Simulation summary

a-In–Ga–Zn–O with cation ratio In:Ga:Zn = 3:2:1, In atom (bonded to 6 O; 2.77 Å from the defect) at interstitial H (charge +1; as a hydroxyl; nearest metals Ga at 2.5 Å, In at 2.6 Å, In at 2.7 Å, In at 2.8 Å and In at 2.8 Å)
functional: HSE06 on r2SCAN geometries
remark: such values missed their lab check, which had only other elements; a learned potential made the glass
quadrupole coupling C_Q of ¹¹⁵In: -194 MHz

amorphous In-Ga-O with In:Ga = 2:1, In atom (bonded to 6 O; 3.72 Å from the defect) at an O vacancy (charge 0; the missing O was bonded to 2 In and 2 Ga; nearest metals Ga at 1.6 Å, Ga at 1.7 Å, In at 2.6 Å, In at 2.8 Å and Ga at 3.4 Å)
functional: LAK on r2SCAN geometries
remark: such values missed their lab check, which had only other elements; a learned potential made the glass; includes a lasting rearrangement of the glass
quadrupole coupling C_Q of ¹¹⁵In: 183 MHz